Compound  Case  Method  Remark  Result
Ru at the fcc Cu Σ9 (114)[1-10] symmetric tilt GB  1 solute atom per 1.08 nm²  r2SCAN  not checked against measurements  free-surface segregation energy from a substitutional site in bulk Cu (negative if bound) (solute at its most stable site on either fracture surface) 0.16 eV
Ru at the coincidence interface of Cu(111) with W(110)  one solute atom per 1.11 nm², matched at 10:8 surface cells, rotated by 5.3°, W strained by -0.3% and -2.3%  r2SCAN  not checked against measurements; an idealized interface, with no sites tried inside the W; the conductor would break within itself first  free-surface segregation energy from a substitutional site in bulk Cu (negative if bound) (solute on the W fracture surface) -1.00 eV
lead at the coincidence-lattice interface of copper (111) with the nitrogen-terminated (111) face of TiN  1 solute per 0.66 nm², 4:3 surface unit cell match, twist angle 30°, TiN strain -2.4% and -2.4%  r2SCAN  not checked against measurements; an idealized interface, with no sites tried inside the TiN  free-surface segregation energy from a substitutional site in bulk Cu (negative if bound) (solute on the TiN fracture surface) -3.61 eV